Calculated properties

Within LDA on PBEsol geometries, randomly placed Mg atoms on Ir sites in Ir [Fm-3m] (12.0 per 100 lattice sites) is found to have a density of states at the Fermi level of 0.86 states/(eV atom).
Within r2SCAN on PBEsol geometries, randomly placed V atoms on Al sites in NiAl [Pm-3m] (24% of Al sites or 11.8 defects per 100 total sites, initial magnetic moments parallel) (remark: this functional tends to overestimate metals' moments) is found to have a density of states at the Fermi level of 0.54 states/(eV atom).
A free-standing 0.95 nm diameter [110] nanowire of Al2Sc [Fd-3m] (21 atoms/cell, cell formula Al14Sc7) was studied in RPBE on rescaled r2SCAN geometries, where its density of states at the Fermi level equals 0.809 states/(eV atom).
Within LDA on PBEsol geometries, a-Ti54N36O10 (quenched from the melt) (remark: one sample is partly crystalline; a learned potential made the glass) is found to have a N(E_F) of 0.52 states/(eV atom).
A free-standing 3.96 nm thick (010) film of ZrSi2 [Cmcm] (26 atomic planes, both surfaces ending in Si 2.14 Å above the adjacent Zr plane as cut) was studied in RPBE on rescaled r2SCAN geometries, where its density of states at the Fermi level equals 0.330 states/(eV atom).